First-principles data

SnGe4Si7 in Cm by DFT (r2SCAN) => lattice constant a 14.72 Å, lattice constant b 3.942 Å, lattice constant c 9.459 Å
BaSi2 in P4332, N substituting for Si, 12.5% N by DFT (r2SCAN) => lattice constant a 6.588 Å, mean distance from the doped site to its 3 nearest neighbours 1.994 Å, change in volume per atom -6.655 %
Hf3ZrP4 in P3m1 by DFT (r2SCAN) => lattice constant a 3.671 Å, lattice constant c 12.40 Å
Ti5S4 in I4/m, Cl substituting for S, 1 in 12 by DFT (r2SCAN) => lattice constant a 9.391 Å, lattice constant c 3.352 Å, mean distance from the doped site to its 6 nearest neighbours 2.561 Å, change in volume per atom -0.192 %